Ta2AlC MAX phase (P63/mmc) by DFT (r2SCAN) → strain at the best match to ZnO(0001) that keeps its symmetry 5.2 %, smallest cell that fits ZnO(0001) within 2% 109 Å², strain at the best simple match to ZnO(0001) that keeps its symmetry 5.2 %, strain at the best simple match to ZnO(0001) 5.2 %